Crystal & Symmetry & Functional & Result & experiment \\
\hline
VRuRhZn & F-43m, No. 216 & DFT (PBEsol) & c44 111.2 GPa; Voigt-Reuss-Hill Poisson ratio ν_VRH 0.322; polycrystalline P-wave velocity 6.126 km s⁻¹; S-wave velocity of the polycrystalline material 3.142 km s⁻¹; elastic Debye temperature θ_D 444.9 K & - \\
RbScGeBr6 & P312, No. 149 & PET-MAD-S 1.6+D3(BJ) (machine-learned potential) & c44 7.03 GPa; Voigt-Reuss-Hill Poisson ratio ν_VRH 0.332; polycrystalline P-wave velocity 2.454 km s⁻¹; S-wave velocity of the polycrystalline material 1.232 km s⁻¹; elastic Debye temperature θ_D 124.9 K & - \\
Ga2Al4P3Sb3 & P-4m2, No. 115 & PET-MAD-S 1.6 (machine-learned potential) & c44 46.22 GPa; Voigt-Reuss-Hill Poisson ratio ν_VRH 0.259; hardness (Vickers, empirical estimate) 5.418 GPa & - \\
Mg4Pt2InAl & P-6m2, No. 187 & SevenNet-0 (machine-learned potential) & c44 26.98 GPa; Voigt-Reuss-Hill Poisson ratio ν_VRH 0.372; polycrystalline P-wave velocity 4.350 km s⁻¹; S-wave velocity of the polycrystalline material 1.961 km s⁻¹; elastic Debye temperature θ_D 247.0 K & - \\
CaPtPdIn & F-43m, No. 216 & DFT (PBEsol) & c44 46.64 GPa; Voigt-Reuss-Hill Poisson ratio ν_VRH 0.410 & - \\
W4Pt5Cu & P4/mmm & EAM (force field) & c44 50.07 GPa; Voigt-Reuss-Hill Poisson ratio ν_VRH 0.414; polycrystalline P-wave velocity 3.429 km s⁻¹; S-wave velocity of the polycrystalline material 1.311 km s⁻¹; elastic Debye temperature θ_D 176.2 K & - \\
CdS & P42/mnm, No. 136 & GAM & c44 14.06 GPa; Voigt-Reuss-Hill Poisson ratio ν_VRH 0.353 & CdS (hexagonal, P63mc): Poisson's ratio = 0.38 (293 K, polycrystal average from single-crystal data) \\
Co2Pd7Ni5 & P3m1, No. 156 & SevenNet-l3i5 (machine-learned potential) & c44 43.82 GPa; Voigt-Reuss-Hill Poisson ratio ν_VRH 0.356 & - \\